{"formula": "triclinic zinc phosphorus trisulfide", "sg": "P-1, triclinic", "xc": "r²SCAN+rVV10", "bulk modulus B_0 [GPa]": 22}
{"formula": "rhombohedral Cl2O5Sr6", "sg": "R-3m, rhombohedral", "xc": "r²SCAN+rVV10", "bulk modulus B_0 [GPa]": 50}
{"formula": "hexagonal AsBO3Sr3", "sg": "P6_3/mmc, hexagonal", "xc": "HSE06", "smallest HSE06 direct gap between the first and second conduction bands near the band edge (up to 5 eV) [eV]": 0.58}
{"formula": "cubic CaGdTl2", "sg": "Fm-3m, cubic", "xc": "r2SCAN", "formation energy from the elements [eV/atom]": -0.47}